DFT (r2SCAN) predicts that migration of the Mo interstitial in niobium silicide NbSi2 in P6222, #180 (remark: not checked against measurements) has a migration barrier (in all three dimensions) of 0.87 eV and a solution energy at the highest saddle (against bulk Mo) of 5.49 eV.
DFT (PBEsol) predicts that migration of the B interstitial in B3 AlAs (path: the lowest for long-range travel, charge -1) (remark: not checked against measurements) has a migration barrier of 0.23 eV.
RPBE on r2SCAN geometries gives Ge diffusion by exchange with a vacancy in W in Pm-3n, #223 (on W's site, paired with a vacancy of W) (remark: not checked against measurements) a migration barrier (in all three dimensions) of 2.71 eV, a top of the highest hop in which the guest moves (above the lowest guest-vacancy pair) of 1.30 eV and a solute-vacancy binding energy (positive if they attract) of 0.43 eV.
DFT (r2SCAN) predicts that Pt diffusion by exchange with a vacancy in nickel silicide NiSi in Pnma, #62 (starting from Pt on Si's site and a vacancy of Si, whose lowest pair has Pt moved to Ni's site, axes b < a < c) (remark: not checked against measurements; activation energies built on it missed their lab check) has a migration barrier (along [010]) of 1.38 eV, a upper bound on the migration barrier (in all three dimensions) of 1.87 eV and a top of the highest hop in which the guest moves (above the lowest guest-vacancy pair) of 1.38 eV.
optB86b-vdW on r2SCAN geometries gives migration of the Ge interstitial in tantalum nitride TaN in P-62m, #189 (remark: not checked against measurements) a migration barrier (along [001]) of 3.83 eV, a upper bound on the migration barrier (in all three dimensions) of 3.95 eV, an energy of the true interstitial above the lowest form, where it takes a host atom's site of 2.21 eV and a migration barrier as a true interstitial, never resting on a host atom's site of 1.74 eV.
optB86b-vdW on r2SCAN geometries gives Cr diffusion by exchange with a vacancy in Ni-Al compound Ni2Al3 in P-3m1, #164 (on Al's site, paired with a vacancy of Al) (remark: not checked against measurements; an upper bound; activation energies built on it missed their lab check) a migration barrier (within the (001) plane) of 0.61 eV, a upper bound on the migration barrier (in all three dimensions) of 1.11 eV and a top of the highest hop in which the guest moves (above the lowest guest-vacancy pair) of 0.61 eV.
optB86b-vdW on r2SCAN geometries predicts that Hf diffusion by exchange with a vacancy in titanium aluminum nitride Ti2AlN in P63/mmc, #194 (on Al's site, paired with a vacancy of Al) (remark: not checked against measurements; an upper bound; activation energies built on it missed their lab check) has a migration barrier (within the (001) plane) of 0.77 eV and a top of the highest hop in which the guest moves (above the lowest guest-vacancy pair) of 0.49 eV.
hybrid DFT (HSE06) gives Ta migration by the interstitial mechanism in zinc-blende InP in F-43m (path: the lowest for long-range travel, charge +4) a migration barrier of 2.01 eV.
DFT (r2SCAN) gives migration of the Ir interstitial in tungsten silicide WSi2 in I4/mmm, #139 (remark: not checked against measurements) a migration barrier (within the (001) plane) of 3.64 eV and a upper bound on the migration barrier (in all three dimensions) of 4.11 eV.
PBEsol on r2SCAN geometries predicts that Li migration by the vacancy mechanism in Ti in P63/mmc (on Ti's site, paired with a vacancy of Ti) (remark: not checked against measurements; a structure wasn't relaxed in its final electronic state) has a migration barrier (within the (001) plane) of 0.49 eV, a upper bound on the migration barrier (in all three dimensions) of 0.61 eV, a top of the highest hop in which the guest moves (above the lowest guest-vacancy pair) of 0.46 eV and a solute-vacancy binding energy (positive if they attract) of 0.10 eV.
RPBE on r2SCAN geometries gives Ag diffusion by exchange with a vacancy in nickel silicide Ni3Si in Pm-3m, #221 (on Ni's site, paired with a vacancy of Ni) (remark: not checked against measurements; an upper bound; activation energies built on it missed their lab check) a migration barrier (in all three dimensions) of 1.09 eV and a top of the highest hop in which the guest moves (above the lowest guest-vacancy pair) of 0.38 eV.
rev-vdW-DF2 predicts that diffusion of the pair of substitutional S and a vacancy on Ni sites in bulk NiAl (remark: the same calculation in r2SCAN missed its lab check) has a migration barrier of 2.52 eV.
hybrid DFT (HSE06) gives diffusion of the Al self-interstitial along the (10-14) twin boundary in corundum Al2O3 (charge +3) (remark: the same calculation in r2SCAN missed its lab check; no finite-size charge correction; the two grains differ in potential) a migration barrier (along [-12-10]) of 2.38 eV, a migration barrier (along [-2021]) of 2.02 eV and a migration barrier in the easiest direction minus the bulk's of 0.62 eV.
DFT (r2SCAN) predicts that diffusion of the interstitial N along the coincidence interface of Al3Sc(111) with N-terminated WC-type TaN(0001) (matched at 1:4 surface cells, rotated by 0°, TaN strained by -1.6% and -1.6%) (remark: this method missed its lab check; an idealized interface) has a migration barrier (along [10-1]) of 0.56 eV, a migration barrier (along [-12-1]) of 0.56 eV, a migration barrier in the easiest direction minus the bulk's of -0.50 eV and a migration barrier in the easiest direction minus the bulk's, plus the segregation energy of -0.84 eV.
RPBE on r2SCAN geometries gives migration of the Cd interstitial in rhodium silicide RhSi in Pnma, #62 (axes b < a < c) (remark: not checked against measurements) a migration barrier (along [010]) of 1.63 eV, a migration barrier (within the (100) plane) of 1.78 eV, a migration barrier (in all three dimensions) of 1.78 eV and a solution energy at the highest saddle (against bulk Cd) of 5.58 eV.
RPBE gives diffusion of the pair of substitutional P and a vacancy on Si sites along the Σ5 (310)[001] symmetric tilt grain boundary in fluorite CoSi2 (remark: not checked against measurements; a path might leave an antisite behind; a lower path may exist) a migration barrier (along [001]) of 2.01 eV, a migration barrier in the easiest direction minus the bulk's of 0.24 eV and a migration barrier in the easiest direction minus the bulk's, plus the segregation energy of -1.36 eV.
PBEsol on r2SCAN geometries gives Ge diffusion by exchange with a vacancy in zirconium carbide ZrC in Fm-3m, #225 (on Zr's site, paired with a vacancy of Zr) (remark: not checked against measurements; a lower path may be missing; activation energies built on it missed their lab check) a migration barrier (in all three dimensions) of 5.25 eV and a top of the highest hop in which the guest moves (above the lowest guest-vacancy pair) of 1.99 eV.
RPBE on r2SCAN geometries predicts that Mn diffusion by exchange with a vacancy in Ir-Al compound IrAl in Pm-3m, #221 (on Ir's site, paired with a vacancy of Ir) (remark: not checked against measurements; an upper bound; activation energies built on it missed their lab check) has a migration barrier (in all three dimensions) of 4.28 eV and a top of the highest hop in which the guest moves (above the lowest guest-vacancy pair) of 2.61 eV.
optB86b-vdW on r2SCAN geometries gives Sb migration by the interstitial mechanism in HfN in Fm-3m (remark: not checked against measurements) a migration barrier (in all three dimensions) of 3.45 eV, a solution energy at the highest saddle (against bulk Sb) of 16.07 eV, an energy of the true interstitial above the lowest form, where it takes a host atom's site of 3.32 eV and a migration barrier as a true interstitial, never resting on a host atom's site of 0.20 eV.
RPBE on r2SCAN geometries predicts that In diffusion by exchange with a vacancy in titanium silicide TiSi2 in Cmcm, #63 (on Si's site, paired with a vacancy of Si, axes a < c < b) (remark: not checked against measurements; activation energies built on it missed their lab check) has a migration barrier (along [100]) of 0.73 eV, a upper bound on the migration barrier (within the (010) plane) of 0.75 eV, a upper bound on the migration barrier (in all three dimensions) of 2.14 eV and a top of the highest hop in which the guest moves (above the lowest guest-vacancy pair) of 0.22 eV.
RPBE on r2SCAN geometries gives migration of the Nb interstitial in titanium nitride TiN in Fm-3m, #225 (remark: not checked against measurements; a lower path may be missing) a migration barrier (in all three dimensions) of 1.78 eV and a solution energy at the highest saddle (against bulk Nb) of 11.44 eV.
DFT (r2SCAN) gives Ag diffusion by exchange with a vacancy in Mo-Al compound Mo3Al in Pm-3n, #223 (on Mo's site, paired with a vacancy of Mo) (remark: not checked against measurements; an upper bound; activation energies built on it missed their lab check) a migration barrier (along [010]) of 3.72 eV, a upper bound on the migration barrier (in all three dimensions) of 4.18 eV and a top of the highest hop in which the guest moves (above the lowest guest-vacancy pair) of 2.45 eV.
RPBE gives diffusion of the Mo self-interstitial along the (103)[010] symmetric tilt grain boundary in C11b MoSi2 (remark: not checked against measurements) a migration barrier (along [010]) of 1.51 eV, a migration barrier (along [-301]) of 3.23 eV, a migration barrier in the easiest direction minus the bulk's of 0.25 eV and a migration barrier in the easiest direction minus the bulk's, plus the segregation energy of -1.87 eV.
DFT (r2SCAN) gives Sb diffusion by exchange with a vacancy in Rh-Al compound RhAl in Pm-3m, #221 (on Al's site, paired with a vacancy of Al) (remark: not checked against measurements; an upper bound; activation energies built on it missed their lab check) a migration barrier (in all three dimensions) of 2.35 eV and a top of the highest hop in which the guest moves (above the lowest guest-vacancy pair) of 2.33 eV.
hybrid DFT (HSE06) gives migration of the Br interstitial in c-BN (path: the lowest for long-range travel, charge +1) (remark: not checked against measurements) a migration barrier of 5.84 eV, a migration volume (positive if pressure raises the barrier) of 0.6 Å³, a slope of the migration barrier with tensile biaxial strain in the (001) plane (minimum over orientations) of -180 meV/%, a slope of the migration barrier with tensile biaxial strain in the (001) plane (maximum over orientations) of 63 meV/%, a slope of the migration barrier with tensile strain under uniaxial stress along [110] (minimum over orientations) of -163 meV/% and a slope of the migration barrier with tensile strain under uniaxial stress along [110] (maximum over orientations) of 202 meV/%.
RPBE on r2SCAN geometries predicts that Mn migration by the interstitial mechanism in RuSi in Pm-3m (remark: not checked against measurements) has a migration barrier (in all three dimensions) of 0.22 eV, a solution energy at the highest saddle (against bulk Mn) of 5.88 eV, an energy of the true interstitial above the lowest form, where it takes a host atom's site of 0.00 eV and a migration barrier as a true interstitial, never resting on a host atom's site of 0.22 eV.
optB86b-vdW on r2SCAN geometries predicts that Cd diffusion by exchange with a vacancy in Nb-Al compound NbAl3 in I4/mmm, #139 (on Al's site, paired with a vacancy of Al) (remark: not checked against measurements; activation energies built on it missed their lab check) has a migration barrier (within the (001) plane) of 0.88 eV, a upper bound on the migration barrier (in all three dimensions) of 1.26 eV and a top of the highest hop in which the guest moves (above the lowest guest-vacancy pair) of 0.88 eV.
PBEsol on r2SCAN geometries gives Rh migration by the vacancy mechanism in Nb in Im-3m (on Nb's site, paired with a vacancy of Nb) (remark: not checked against measurements) a migration barrier (in all three dimensions) of 1.62 eV, a top of the highest hop in which the guest moves (above the lowest guest-vacancy pair) of 1.62 eV and a solute-vacancy binding energy (positive if they attract) of 0.23 eV.
RPBE on r2SCAN geometries predicts that Mg diffusion by exchange with a vacancy in vanadium nitride VN in P-6m2, #187 (on V's site, paired with a vacancy of V) (remark: not checked against measurements; a structure wasn't relaxed in its final electronic state; activation energies built on it missed their lab check) has a migration barrier (within the (001) plane) of 2.48 eV, a upper bound on the migration barrier (in all three dimensions) of 2.91 eV and a top of the highest hop in which the guest moves (above the lowest guest-vacancy pair) of 0.96 eV.
RPBE+D4 predicts that diffusion of the interstitial O along the coincidence interface of C54 TiSi2(001) with two sheets of graphene (matched at 1:4 surface cells, rotated by 0.1°, graphene strained by -2.8% and -3.4%, with a the shortest axis and c the longest) (remark: the same calculation in r2SCAN missed its lab check; an idealized interface; its electronic state is unsure; its dispersion energy is unsure) has a migration barrier (in the plane, perpendicular to [110]) of 1.35 eV, a migration barrier in the easiest direction minus the bulk's of 1.00 eV and a migration barrier in the easiest direction minus the bulk's, plus the segregation energy of -1.87 eV.
DFT (PBEsol) predicts that Ni-vacancy-assisted migration of Ni-site Zr in fcc Ni (path: the lowest for long-range travel) has a migration barrier of 1.36 eV.
RPBE gives diffusion of the pair of substitutional Ta and a vacancy on Al sites in bulk L12 Al3Sc (remark: not checked against measurements) a migration barrier of 1.52 eV.